## tetragonal CuNi₃Se₄ [P-4m2, no. 115]
DFT (r2SCAN) results
Vzz at the Cu nucleus: -0.78 ×10²¹ V/m²
copper electric field gradient (EFG) asymmetry parameter: 0.00
Cu NQCC (absolute value): 4.17 MHz
highest NQR transition frequency for Cu: 2.08 MHz

## monoclinic C₁₆H₁₂N₈Zn [C2/c, no. 15]
r²SCAN+rVV10 results
Vzz at the Zn nucleus: -4.69 ×10²¹ V/m²
zinc electric field gradient (EFG) asymmetry parameter: 0.15
Zn NQCC (absolute value): 13.8 MHz
highest NQR transition frequency for Zn: 4.13 MHz